Calculated properties

| crystal | symmetry | case | functional | remark | E_vac − E_VBM [eV] |
|---|---|---|---|---|---|
| Ag3BrI2 | Imm2 | (010) surface, 20.2 Å film | DFT (PBEsol) | - | 5.70 |
| orthorhombic SrMgGe (strontium magnesium germanide) | Pnma | (001) face, 8.5 Å film | r2SCAN+D3(BJ) | - | 2.35 |
| monoclinic YFeF6 (yttrium iron fluoride) | C2/m | (100) face, 5.2 Å film | DFT (LDA) | - | 8.56 |
| hexagonal barium bromide(10-10) surface | - | 21.9 Å film | vdW-DF-cx | - | 6.59 |
| orthorhombic Al3PAsSb(110) surface | C2221 | 11.0 Å film | DFT (LDA) | - | 4.61 |
| CsCuSe | Cmcm | (100) surface, 10.9 Å film | mBEEF | - | 2.47 |
| rhombohedral ScBiTe3 (scandium bismuth telluride) | R3m | isolated sheet, 1 layer | SOGGA | doubtful | 5.77 |
| monoclinic LaTl5Te4 (lanthanum thallium telluride) | C2/m | (100) face, 9.9 Å film | hybrid DFT (HSE06) | - | 4.30 |
| trigonal strontium zinc oxide(10-10) surface | P3121 | 11.4 Å film | DFT (LDA) | - | 4.21 |
| tetragonal Ca4BiTe2I(100) surface | I4/mmm | 6.3 Å film | DFT (LDA) | - | 4.71 |
| orthorhombic Ti2N2O(010) surface | Cmc21 | 9.0 Å film | DFT (LDA) | - | 5.09 |
| monoclinic Ga3P2As(010) surface | Cc | 11.7 Å film | DFT (r2SCAN) | - | 5.41 |
| ordered NiSe0.5S1.5 | - | isolated sheet | DFT (LDA) | - | 5.31 |
| tetragonal ordered PbS0.8Se0.2(001) surface | I4/m | 11.9 Å film | SCAN+rVV10 | - | 4.69 |
| TiS2I2 | - | isolated sheet | HISS | - | 6.73 |
| tetragonal SrH4N2(110) surface | I41/amd | 7.7 Å film | hybrid DFT (HSE06) | - | 5.19 |
| trigonal Nb3SBr7 | P3m1 | isolated sheet, 2 layers | r2SCAN+D3(BJ) | doubtful | 6.16 |
| orthorhombic arsenic dioxide | Pnma | isolated sheet, 2 layers | r2SCAN+D4 | - | 9.02 |
| orthorhombic AgCoCl3 (silver cobalt chloride) | Cmc21 | isolated sheet, 2 layers | rVV10 | not the ground state | 6.35 |
| ScAlN2 | P3m1 | (11-20) surface, 5.0 Å film | mBEEF | - | 4.56 |
| SiC | - | P substituting for Si in a sheet, 6.25% P | SCAN | - | 3.24 |
| hexagonal SnZnSe2 (tin zinc selenide) | P63mc | isolated sheet, 1 layer | rVV10 | doubtful | 6.27 |
| KHS | Cmcm | (100) surface, 4.6 Å film | WC | - | 4.82 |
| Pb4CdS5 | I4/m | (100) surface, 9.2 Å film | MS-PBEl | - | 4.45 |
| tetragonal RbNaSe (rubidium sodium selenide) | P4/nmm | (100) face, 7.2 Å film | DFT (r2SCAN) | - | 3.91 |
| CdHg2S2Se | Cmc21 | (010) surface, 10.9 Å film | PBEsol+D3(BJ) | - | 5.44 |
| BaCaPb | P4/nmm | (101) surface, 8.9 Å film | hybrid DFT (HSE06) | - | 3.70 |
| tetragonal Cd2OSe(110) surface | I-42d | 7.9 Å film | HISS | - | 6.45 |
| RbMnO4 | Pnma | (001) surface, 11.4 Å film | r2SCAN+SOC | - | 7.70 |
| monoclinic Pb2HgS3 (lead mercury sulfide) | C2/m | (100) face, 12.0 Å film | DFT (PBEsol) | - | 4.58 |
| monoclinic ZnBi2O4 (zinc bismuth oxide) | C2/m | (010) face, 3.4 Å film | DFT (PBEsol) | - | 5.59 |
| BiSb3S2Te4 | Pm | sheet, 1 layer | TASK | doubtful | 5.15 |